DFT results

## ordered Ga0.25Al0.75As [I-43m, cubic]
r2SCAN results
electronic part of the relative permittivity at the r²SCAN level: 8.91

## YLiS2 [R-3m, rhombohedral]
r2SCAN results
electronic part of the relative permittivity at the r²SCAN level: 5.36

## nadorite (PbSbO2Cl)
r2SCAN results
electronic part of the relative permittivity at the r²SCAN level: 5.28

## rubidium tribromoplumbate (RbPbBr3) [Pnma, orthorhombic]
r2SCAN results
electronic part of the relative permittivity at the r²SCAN level: 3.82

## LiInW2O8 [C2/c]
r2SCAN results
electronic part of the relative permittivity at the r²SCAN level: 4.37

## GaInS3 [Cmc21, orthorhombic]
r2SCAN results
electronic part of the relative permittivity at the r²SCAN level: 5.94

## In2GeSe [I-42d]
r2SCAN results
electronic part of the relative permittivity at the r²SCAN level: 13.59

## SnGe4O9 [C2, monoclinic]
r2SCAN results
electronic part of the relative permittivity at the r²SCAN level: 3.73